DFT results

With harmonic transition-state theory on r2SCAN+rVV10//rev-vdW-DF2, we obtain for CF3C(O)CC(CF)O* → CF2C(O)CC(CF)O* + F* on Cu(111) (remark: the same calculation in rev-vdW-DF2 missed its lab check on barriers) a log10 of the forward rate constant in s⁻¹ at 200 °C of 5.0, a log10 of the forward rate constant in s⁻¹ at 300 °C of 6.4, a log10 of the forward rate constant in s⁻¹ at 400 °C of 7.4 and a log10 of the reverse rate constant in s⁻¹ at 300 °C, per site at unit coverages of 9.5. Calculations on cyclo[C(C(C)(CH3))CCHC(CH3)(O)CHCH]* → cyclo[C(C(C)(CH2))CCHC(CH3)(O)CHCH]* + H* on Ru(10-11) with harmonic transition-state theory on rev-vdW-DF2 (remark: this method missed its lab check on barriers) yield a log10 of the forward rate constant in s⁻¹ at 200 °C of 8.4, a log10 of the forward rate constant in s⁻¹ at 300 °C of 9.1, a log10 of the forward rate constant in s⁻¹ at 400 °C of 9.6 and a log10 of the reverse rate constant in s⁻¹ at 300 °C, per site at unit coverages of 6.1. Calculations on the decomposition of adsorbed Ta(NH3)I3 to adsorbed Ta(NH3)I2 and adsorbed I on the nitrogen-terminated (10-11) face of ε-TaN with harmonic transition-state theory on optB88-vdW//rev-vdW-DF2 (remark: the same calculation in rev-vdW-DF2 missed its lab check on barriers; the saddle has no imaginary mode on a rigid slab) yield a log10 of the forward rate constant in s⁻¹ at 200 °C of 11.9, a log10 of the forward rate constant in s⁻¹ at 300 °C of 12.0, a log10 of the forward rate constant in s⁻¹ at 400 °C of 12.0 and a log10 of the reverse rate constant in s⁻¹ at 300 °C, per site at unit coverages of 5.8. With harmonic transition-state theory on rev-vdW-DF2, we obtain for the reaction Ti(NH)Cl3* → Ti(NH)Cl2* + Cl* on N/Ti-terminated TiN(100) (remark: this method missed its lab check on barriers) a log10 of the forward rate constant in s⁻¹ at 200 °C of 4.0, a log10 of the forward rate constant in s⁻¹ at 300 °C of 5.6, a log10 of the forward rate constant in s⁻¹ at 400 °C of 6.7 and a log10 of the reverse rate constant in s⁻¹ at 300 °C, per site at unit coverages of 9.7.